SevenNet-l3i5 (machine-learned potential) run on orthorhombic MnP(001), 11.7 Å thick film finished: surface energy = 1.7 J/m2
SevenNet-l3i5 (machine-learned potential) run on PdTeSe(11-20) [P3m1, #156], 9.9 Å thick film finished: surface energy = 0.4 J/m2
GGA-PBE run on corundum-type V2O3 [R-3c], (0001) surface, 7.2 Å film finished: surface energy = 1.4 J/m2
MACE-MPA-0+D3(BJ) (machine-learned potential) run on ZnSiN2(11-20) [P3m1, #156], 7.7 Å thick film finished: surface energy = 1.4 J/m2
DFT-LDA run on MgO [Fm-3m], (110) surface, 10.4 Å film (remark: doubtful: it includes the strain energy of another functional's geometry) finished: surface energy = 2.6 J/m2; vs experimental value: MgO (Fm-3m): mean surface energy 1 J/m² (298 K, in vacuum)
PET-OMat-S (machine-learned potential) run on Na3As-type Na3Sb(0001), 9.5 Å thick film finished: surface energy = 0.2 J/m2
SevenNet-0 (machine-learned potential) run on NiAgCu2Al2(110) [P4mm, #99], 4.3 Å thick film finished: surface energy = 1.1 J/m2
GGA-PBEsol run on CdGeN2 [P3m1], (11-20) surface, 6.6 Å film finished: surface energy = 0.8 J/m2
PET-OMat-S (machine-learned potential) run on CoFe [Cmmm], (010) surface, 16.0 Å film finished: surface energy = 2.3 J/m2
r²SCAN run on TiRhCoAl(110) [P4mm, #99], 4.2 Å thick film (remark: doubtful: it includes the strain energy of another functional's geometry) finished: surface energy = 1.9 J/m2
PET-OMAD-S (machine-learned potential) run on BaMg2N2(110) [P2/m, #10], 8.0 Å thick film finished: surface energy = 0.2 J/m2
optB88-vdW run on Pt2GeSi(100) [Pmn21, #31], 3.7 Å thick film (remark: doubtful: it includes the strain energy of another functional's geometry) finished: surface energy = 1.0 J/m2
r²SCAN run on beta-TaNO [P21/c], (001) surface, 10.3 Å film (remark: doubtful: it includes the strain energy of another functional's geometry) finished: surface energy = 1.8 J/m2
optB88-vdW run on Ta2ZrN3(10-10) [P-62m, #189], 13.7 Å thick film (remark: doubtful: it includes the strain energy of another functional's geometry) finished: surface energy = 3.1 J/m2
GGA-PBEsol run on IrPdGe2(010) [Pmc21, #26], 18.6 Å thick film finished: surface energy = 1.7 J/m2
PET-OMAD-S (machine-learned potential) run on Ag3In2BiO6(010) [C2/m, #12], 5.1 Å thick film finished: surface energy = 0.9 J/m2
GGA-PBE run on B20 NiSi [P213], (001) surface, 6.7 Å film (remark: doubtful: it includes the strain energy of another functional's geometry) finished: surface energy = 0.8 J/m2
PET-OMat-S+D3(BJ) (machine-learned potential) run on chalcopyrite AgInS2(110) [I-42d, #122], 6.2 Å thick film finished: surface energy = 0.6 J/m2
GGA-PBEsol run on rock-salt HfN(001) [Fm-3m, #225], 11.3 Å thick film (remark: doubtful: it includes the strain energy of another functional's geometry) finished: surface energy = 1.8 J/m2
MACE-MPA-0 (machine-learned potential) run on alpha-quartz SiO2(0001) [P3221, #154], 5.5 Å thick film finished: surface energy = 2.2 J/m2; vs experimental value: SiO2 (quartz, P3121): mean surface energy 0.78 J/m² (powder)
DFT-LDA run on BAlN2(010) [Pmn21, #31], 5.0 Å thick film (remark: doubtful: it includes the strain energy of another functional's geometry) finished: surface energy = 6.1 J/m2
PET-OMat-S (machine-learned potential) run on GaAs(110), 22.0 Å thick film finished: surface energy = 0.5 J/m2; vs experimental value: surface energy 0.76 J/m² (single crystal, (110) face, double cantilever beam)
r²SCAN run on Ti2CoCu [P21/m], (010) surface, 4.5 Å film (remark: doubtful: it includes the strain energy of another functional's geometry) finished: surface energy = 2.3 J/m2
GGA-PBE run on TaZrCu(100) [I4mm, #107], 7.2 Å thick film (remark: doubtful: it includes the strain energy of another functional's geometry) finished: surface energy = 2.2 J/m2